cubic GeTe (space group Fm-3m), (100) surface, 12.0 Å film / rVV10 (remark: doubtful: the cells may differ in a second way, such as a distortion that only some of them made, so their differences needn't come from the stated change) / E$_{vac}$ − E$_{VBM}$: 4.29 eV
Ruddlesden-Popper Ba2PbO4 (space group I4/mmm), (001) surface, 20.1 Å film / r2SCAN / E$_{vac}$ − E$_{VBM}$: 4.16 eV
ZnMgPI(11-20) (space group P3m1), slab thickness = 8.5 Å / PBEsol / E$_{vac}$ − E$_{VBM}$: 5.59 eV
CuPt-ordered GaAlAs2 (space group R3m), (11-20) surface, 6.1 Å film / HSE06@PBE / E$_{vac}$ − E$_{VBM}$: 5.56 eV
BiSbSe$_{2}$Te (space group R3m), freestanding sheet, 2-layer stack / r²SCAN+rVV10 (remark: doubtful) / E$_{vac}$ − E$_{VBM}$: 5.66 eV
alpha-magnesium hydride(001) (space group P4$_{2}$/mnm), slab thickness = 13.5 Å / r2SCAN / E$_{vac}$ − E$_{VBM}$: 5.62 eV
CsCl, (001) film, about 14 Å thick, with Rb for the outermost Cs / optB88-vdW / E$_{vac}$ − E$_{VBM}$: 6.16 eV
Ge$_{2}$SiC(11-20) (space group P3m1), slab thickness = 3.5 Å / PBE / E$_{vac}$ − E$_{VBM}$: 4.91 eV